r²SCAN+rVV10 with HSE06 band edges gives Er on Mo's site in 3R-MoS2 [R3m] (remark: a charge may not be stable; an unsure finite-size correction; this method missed its lab check; 4f levels left out) a (-2/-3) CTL above the VBM of 1.31 eV and a (-2/-3) CTL below the CBM of 0.12 eV.
DD-r²SCAN gives Ge on Zr's site next to La on Zr's site in monoclinic ZrO2 [P21/c] (in its lowest form at each charge) (remark: the pair may not be bound; its two charges lie on unlike sites or axes; not checked against measurements) a (-1/-3) CTL above the VBM of 4.72 eV, a ∂(ε(-1/-3) − E_VBM)/∂P of 65 meV/GPa and a rate of change with pressure of E_C − E_T for the (-1/-3) level of -63 meV/GPa.
r²SCAN+rVV10 on r²SCAN geometries predicts that an extra Sr atom in hydrogenated amorphous silicon carbide (SiC:H) with 42% H (mean over cells' lowest sites) (remark: not checked against measurements; the glass is a bond-switching model; a charge between them is left out, as it didn't stay on the guest) has a (+2/0) CTL above the VBM of 0.95 eV.
G₀W₀@r²SCAN + r²SCAN+rVV10 relaxation energies predicts that a substitutional tantalum impurity at the cadmium site in ordered Mg0.75Cd0.25Te [P-43m] (alloy with ordered site occupancies) (remark: spin-orbit coupling matters here, and is left out; less sure for a partly filled d or f shell; a charge may not be stable; an unsure finite-size correction; the host's gap may be too narrow; not converged with the cell's size; not checked against measurements) has a (+3/+2) CTL above the VBM of 0.56 eV.
DD-RSH-CAM gives a substitutional palladium impurity at the aluminum site in Al3YN4 [Cm] (ordered alloy, Wyckoff position 2a, coordinated by 4 N at an average distance of 1.95 Å) (remark: less sure for a partly filled d or f shell) a (-1/-2) CTL above the VBM of 2.88 eV, a (-1/-2) CTL below the CBM of 1.38 eV, a (-2/-3) CTL above the VBM of 3.88 eV and a (-2/-3) CTL below the CBM of 0.38 eV.
hybrid DFT (HSE06) predicts that a substitutional rhenium impurity at the aluminum site in ordered In0.25Al0.75P [P-43m] (alloy with ordered site occupancies) (remark: spin-orbit coupling matters here, and is left out; less sure for a partly filled d or f shell; a charge may not be stable; the host's gap may be too narrow) has a (+2/+1) CTL above the VBM of 0.27 eV and a (+2/+1) CTL below the CBM of 2.13 eV.
HISS gives Mg on Zn's site next to a vacancy of Zn in InGaZnO4 [P2/m] (with its cations ordered, net spin 1 μB at charge -1 and 0 μB at charge -2) (remark: one charge is never the lowest (negative U); this method missed its lab check) a (-1/-2) CTL above the VBM of 1.70 eV and a (-1/-2) CTL below the CBM of 2.34 eV.
hybrid DFT (HSE06) predicts that a substitutional gold impurity at the silicon site in 3C-SiC (spin state with total moment 3 μB for defect charge 0 and 2 μB for defect charge -1) (remark: the spin is unsure) has a (0/-1) CTL above the VBM of 1.65 eV and a (0/-1) CTL below the CBM of 0.58 eV.
DFT (r2SCAN) gives a pair made of a substitutional gallium impurity at the indium site and an indium vacancy defect in bixbyite In2O3 (on In bonded to 6 O at 2.19 Å on average and In bonded to 6 O at 2.19 Å on average, magnetization 3 μB per cell at charge +2 and 2 μB per cell at charge +1) (remark: the same atoms are lower as another defect; this method missed its lab check) a (+2/+1) CTL above the VBM of 0.18 eV and a (+2/+1) CTL below the CBM of 1.49 eV.
hybrid DFT (HSE06) gives a substitutional cerium impurity at the zirconium site in zircon-type ZrSiO4 (remark: less sure for a partly filled d or f shell; the host's gap may be too narrow; not checked against measurements) a (0/-1) CTL above the VBM of 3.62 eV and a (0/-1) CTL below the CBM of 2.84 eV.
hybrid DFT (HSE06) predicts that As on N's site next to F on N's site in wurtzite GaN [P63mc] (net spin 0 μB at charge +2 and 1 μB at charge +1, in a metastable form at charge +2) (remark: one charge is never the lowest (negative U)) has a (+2/+1) CTL above the VBM of 2.44 eV and a (+2/+1) CTL below the CBM of 0.78 eV.
hybrid DFT (HSE06) gives interstitial argon in ordered Sc0.125Al0.875N [Cm] (alloy with ordered site occupancies) (remark: the carriers may be the host's own; a lower state may be missing; the guest may have taken a host atom's site; the host's gap may be too narrow; this method missed its lab check) a (+3/+2) CTL above the VBM of 1.25 eV and a (+3/+2) CTL below the CBM of 4.10 eV.
DD-RSH-CAM predicts that interstitial chromium in Si2CN4 [Aea2] (remark: a lower state may be missing; less sure for a partly filled d or f shell; this method missed its lab check) has a (+2/+1) CTL above the VBM of 3.56 eV, a (+2/+1) CTL below the CBM of 3.90 eV, a (+1/0) CTL above the VBM of 4.62 eV, a (+1/0) CTL below the CBM of 2.83 eV, a (0/-2) CTL above the VBM of 5.75 eV and a (0/-2) CTL below the CBM of 1.71 eV.
dielectric-dependent range-separated hybrid r²SCAN gives free-standing 1T-SnSe2 monolayer with Sb at the Se site (remark: depends on the cell's size; one charge is never the lowest (negative U); such values missed their lab check) a (0/-1) CTL above the VBM of 1.61 eV, a (0/-1) CTL below the CBM of 0.75 eV and a Fermi-level position of the 0/-1 charge-state transition, with the vacuum level as zero of -5.44 eV.
DD-RSH-CAM predicts that a substitutional yttrium impurity at the aluminum site in rhombohedral AlLaO3 (remark: r2SCAN misplaces the host's 4f levels; the host's gap may be too wide) has a (+1/0) CTL above the VBM of 1.10 eV and a (+1/0) CTL below the CBM of 5.32 eV.
r²SCAN with HSE06 band edges gives a substitutional niobium impurity at the gallium site in ordered Ga0.875Al0.125As [F-43m] (ordered alloy, Wyckoff position 4a, coordinated by 4 As at an average distance of 2.46 Å) (remark: spin-orbit coupling matters here, and is left out; less sure for a partly filled d or f shell; a charge may not be stable) a (+2/+1) CTL above the VBM of 0.01 eV and a (+2/+1) CTL below the CBM of 1.47 eV.
DD-RSH-CAM gives a substitutional rhenium impurity at the calcium site in CaF2 [Fm-3m] (remark: spin-orbit coupling matters here, and is left out; less sure for a partly filled d or f shell; the host's gap may be too wide) a (+3/+2) CTL above the VBM of 5.81 eV, a (+3/+2) CTL below the CBM of 7.53 eV, a (+2/+1) CTL above the VBM of 7.32 eV, a (+2/+1) CTL below the CBM of 6.02 eV, a (+1/0) CTL above the VBM of 9.31 eV and a (+1/0) CTL below the CBM of 4.03 eV.
DD-PBE0 on r²SCAN geometries predicts that amorphous Si3N4 with one added Pd atom (ground-state site in each structural model, averaged over models) (remark: not checked against measurements; a learned potential made the glass; the guest binds to a flaw of the glass in some cells; charge or spin leaves the guest in some cells) has a (0/-1) CTL above the VBM of 3.28 eV.
DD-RSH-CAM gives interstitial platinum in cubic Dy2O3 (remark: a lower state may be missing; spin-orbit coupling matters here, and is left out; less sure for a partly filled d or f shell; the host's gap may be too wide; this method missed its lab check) a (+2/0) CTL above the VBM of 3.40 eV, a (+2/0) CTL below the CBM of 3.32 eV, a (0/-2) CTL above the VBM of 4.94 eV and a (0/-2) CTL below the CBM of 1.79 eV.
r²SCAN+rVV10 with HSE06 band edges + a hydrogenic model with r²SCAN's band mass predicts that a substitutional sodium impurity at the lead site in rocksalt PbSe (remark: spin-orbit coupling matters here, and is left out; this method missed its lab check) has a (0/-1) CTL above the VBM of 0.00 eV and a (0/-1) CTL below the CBM of 0.72 eV.
HISS gives N on O's site next to Ta on Hf's site in monoclinic HfO2 [P21/c] (on the O site with 4 Hf neighbours at a mean 2.20 Å, net spin 1 μB at charge +1 and 0 μB at charge 0, in a metastable form at charge +1) (remark: one charge is never the lowest (negative U); this method missed its lab check) a (+1/0) CTL above the VBM of 1.82 eV and a (+1/0) CTL below the CBM of 4.76 eV.
G₀W₀@r²SCAN + r²SCAN relaxation energies gives interstitial gold in cubic BAs [F-43m] (remark: a lower state may be missing; spin-orbit coupling matters here, and is left out; less sure for a partly filled d or f shell; a charge may not be stable; not converged with the cell's size; not checked against measurements) a (+1/0) CTL above the VBM of 1.47 eV.
hybrid DFT (HSE06) gives C on Zn's site in zinc-blende ZnS [F-43m] (remark: a charge may not be stable; the host's gap may be too narrow) a (+1/0) CTL above the VBM of 2.10 eV, a (+1/0) CTL below the CBM of 1.28 eV, a (0/-1) CTL above the VBM of 2.27 eV, a (0/-1) CTL below the CBM of 1.11 eV, a (-1/-2) CTL above the VBM of 3.25 eV and a (-1/-2) CTL below the CBM of 0.13 eV.
hybrid DFT (HSE06) predicts that interstitial palladium in rhombohedral Bi2Se3 [R-3m] (remark: a lower state may be missing; spin-orbit coupling matters here, and is left out; less sure for a partly filled d or f shell; this method missed its lab check) has a (+1/0) CTL above the VBM of 0.49 eV and a (+1/0) CTL below the CBM of 0.35 eV.